| Crystal | Symmetry | Functional | Remark | Result |
|---|---|---|---|---|
| FK₅Ni₂O₄ | I4/mmm | r2SCAN+U | - | cell volume per atom 19.5 Å^3/atom |
| Sb₄SeTe₂ | R-3m | r2SCAN+rVV10 | - | enthalpy of formation -0.13 eV/atom |
| BaLa2Se4 | I-42d | hybrid DFT (HSE06) | - | enthalpy of formation -2.29 eV/atom |
| InOTi₃ | Cmcm | DFT (r2SCAN) | - | modulus of elasticity in shear 65 GPa; tensile modulus 169 GPa |
| N₃NdW | Pna2₁ | HSEsol | 4f levels left out | theoretical direct band gap 1.71 eV; theoretical band gap with SOC 1.70 eV |
| Ga₃Mg₃N₅ | P2₁/c | Pollmann-Büttner model on r2SCAN, with the ions' screening | - | binding energy of the direct exciton including lattice screening 0.0194 eV; direct exciton radius a_X (lattice polarisation included) 31.2 Å |
| CaCo₃O₁₂Ti₄ | Im-3 | r2SCAN+U | - | modulus of elasticity in shear 116 GPa; tensile modulus 297 GPa |
| cubic perovskite BaO₃Si | - | DFT (r2SCAN) | - | net spin moment 0.00 μ_B/atom |